DFT results

Within r2SCAN, substitutional Hg on the Zn site in Ag₂ZnF₅ [Cc, no. 9] (1 in 4) is found to have a ΔE_sub of 3.0 eV.
Within PBEsol, neutral H at an interstitial site in Li₂PdBr₆ [P3̄1m, no. 162] (27-atom cell) (remark: doubtful) is found to have a theoretical largest E_g near the Fermi energy of 0.568 eV.
V9Te2Se6 [P1] was studied in MACE-MPA-0 (machine-learned potential), where its bulk modulus K equals 58 GPa.
Within r²SCAN+D3(BJ)-ATM, Ca₄Zn₃In (100) [I4/mmm, no. 139] (13.0 Å film) is found to have a WF of 3.2 eV.
Substitutional Hg on the Au site in K₃NaAu₂Sb₂ [Pm, no. 6] (1 in 8) was studied in r2SCAN, where its length of lattice vector a equals 6.201 angstrom, its unit-cell parameter b equals 6.348 angstrom, its unit cell dimension c equals 6.779 angstrom, its mean dopant-site bond length (CN = 2) equals 2.803 angstrom and its relative change in mean atomic volume equals 0.767 %.
Pd₄Au₃ (010) [Immm, no. 71] (7.9 Å film) was studied in PBEsol, where its density of states within about 0.2 eV of the Fermi energy equals 1.261 states/eV per atom.
Within r²SCAN+SOC, PtTe₅ (100) [P2/m, no. 10] (20.4 Å film) (remark: doubtful: it includes the strain energy of another functional's geometry) is found to have a specific surface energy of 0.2 J/m^2.
Substitutional Sb on the Nb site (next to 4 C and 2 N) in Ti₃NbC₂N₂ [Pm, no. 6] (1 in 4) was studied in r2SCAN, where its density of states within about 0.4 eV of the Fermi energy equals 0.359 states/eV per atom.
HfZr₆Ti₅Fe₂Se₄ [Cm, no. 8] was studied in PET-OMat-S (machine-learned potential), where its bulk modulus K equals 118 GPa.
Within HSE06, CoNiCu₃Al₅ (110) [P4mm, no. 99] (4.1 Å film) (remark: doubtful) is found to have a WF of 4.7 eV.
Within PBEsol, PdGaAl [I4mm, no. 107] is found to have a density of states within about 0.4 eV of the Fermi energy of 0.238 states/eV per atom.
Within PBEsol, Ni substituting for Rh (next to 5 Rh and 7 Ru) in Ru5Rh7 [P2/m] (1 in 14) is found to have a density of states within about 0.4 eV of the Fermi energy of 1.069 states/eV per atom.
Within HSE06, substitutional Ir on the Mo site in molybdenum mononitride (MoN) [P3m1, no. 156] (1 in 18) is found to have a density of states within about 0.4 eV of the Fermi energy of 0.378 states/eV per atom.
Substitutional Li on the Cu site in dicalcium cuprate (Ca₂CuO₃) [Immm, no. 71] (1 in 5) was studied in rev-vdW-DF2, where its density of states within about 0.4 eV of the Fermi energy equals 0.116 states/eV per atom.
A 2D sheet of HfPtSe₂Te₂ [Cm, no. 8] (2 layers) was studied in HSE06+D3(BJ), where its theoretical minimum direct energy gap equals 0.914 eV.
BaMgAg₂In (100) [I4̄m2, no. 119] (9.0 Å film) was studied in r2SCAN, where its WF equals 3.2 eV.